First-principles data

With WC, we obtain for Ta₂GaC MAX phase (space group P6₃/mmc) a formation energy from the elements of -0.60 eV atom⁻¹.

With MS1, we obtain for TiMo₂Cu (space group F4̄3m) a formation energy from the elements of 0.05 eV atom⁻¹.